Computed values

formula & symmetry & system & functional & volume [Å³ per atom] \\
\hline
MnCuNaSe$_{2}$ & Cm & -0.8% biaxial strain in the (001) plane & DFT-r2SCAN & 20.5 \\